Calculated properties

Compound, Space group, System, Theory, Emission width at 300 K (electron capture at charge 0) [eV]
zirconium silicate (ZrSiO4), "I41/amd, #141", Si-site Pt (Pt_Si), HSE06 hybrid DFT, 0.84